Calculated properties

With r2SCAN, we obtain for LaGeBi in Cmcm a shear modulus μ of 39 GPa and a modulus of elasticity in tension of 97 GPa.

Calculations on ScFeSi in Pnma with PBEsol yield a shear modulus μ of 66 GPa and a modulus of elasticity in tension of 173 GPa.

Calculations on HfZrO4 in P21 with r2SCAN+rVV10 yield a shear modulus μ of 115 GPa and a modulus of elasticity in tension of 295 GPa.

With r2SCAN, we obtain for ScNbSi in Pnma a shear modulus μ of 61 GPa and a modulus of elasticity in tension of 157 GPa.

Calculations on FeTi$_4$S$_8$ in C2/m with r2SCAN yield a shear modulus μ of 44 GPa and a modulus of elasticity in tension of 106 GPa.

Calculations on TiAs (titanium arsenide) in P6$_3$/mmc with r2SCAN+rVV10 yield a shear modulus μ of 81 GPa and a modulus of elasticity in tension of 202 GPa.

With r2SCAN, we obtain for Mn5GeSi2 in Cmcm a shear modulus μ of 81 GPa and a modulus of elasticity in tension of 204 GPa.

With r2SCAN, we obtain for Be$_{35}$MnSe$_{36}$ in Cm a shear modulus μ of 42 GPa and a modulus of elasticity in tension of 101 GPa.

Calculations on Ti2NiAl in I4/mmm with r2SCAN yield a shear modulus μ of 67 GPa and a modulus of elasticity in tension of 173 GPa.

With r2SCAN+U, we obtain for Dy$_2$FeSbO$_7$ in Imma a shear modulus μ of 105 GPa and a modulus of elasticity in tension of 266 GPa.

With r2SCAN+U, we obtain for Ni$_2$V$_4$O$_9$ in P$\bar{1}$ a shear modulus μ of 91 GPa and a modulus of elasticity in tension of 237 GPa.

With r2SCAN, we obtain for Ba$_2$Au$_2$In in C2/c a shear modulus μ of 15 GPa and a modulus of elasticity in tension of 40 GPa.

With r2SCAN+rVV10, we obtain for inverse trirutile Cr$_2$WO$_6$ a shear modulus μ of 112 GPa and a modulus of elasticity in tension of 290 GPa.

Calculations on Ga$_8$Si$_7$CO$_{28}$ in P1 with r2SCAN yield a shear modulus μ of 70 GPa and a modulus of elasticity in tension of 179 GPa.

With r2SCAN+rVV10, we obtain for YRh2 in P63/mmc a shear modulus μ of 58 GPa and a modulus of elasticity in tension of 156 GPa.

Calculations on MgCdZn$_2$S$_4$ in I$\bar{4}$2m with r2SCAN+rVV10 yield a shear modulus μ of 25 GPa and a modulus of elasticity in tension of 66 GPa.

Calculations on V$_5$O$_9$ in P1 with r2SCAN+U yield a shear modulus μ of 90 GPa and a modulus of elasticity in tension of 234 GPa.

Calculations on Y$_3$TaO$_7$ in C222$_1$ with r2SCAN+rVV10 yield a shear modulus μ of 88 GPa and a modulus of elasticity in tension of 221 GPa.

With r2SCAN+U, we obtain for CuCrSbO$_6$ in P4$_2$nm a shear modulus μ of 89 GPa and a modulus of elasticity in tension of 235 GPa.

With r2SCAN, we obtain for Y2Zr5Ir3 in Cmc21 a shear modulus μ of 36 GPa and a modulus of elasticity in tension of 96 GPa.

With r2SCAN, we obtain for ZrNi$_4$Au in F$\bar{4}$3m a shear modulus μ of 96 GPa and a modulus of elasticity in tension of 248 GPa.

With r2SCAN+rVV10, we obtain for BiGe$_2$Te$_4$ in C2/m a shear modulus μ of 16 GPa and a modulus of elasticity in tension of 43 GPa.

With r2SCAN+rVV10, we obtain for PtS (platinum(II) sulfide) in R$\bar{3}$m a shear modulus μ of 35 GPa and a modulus of elasticity in tension of 91 GPa.

With r2SCAN+rVV10, we obtain for YCuIn$_2$ in Cmcm a shear modulus μ of 42 GPa and a modulus of elasticity in tension of 108 GPa.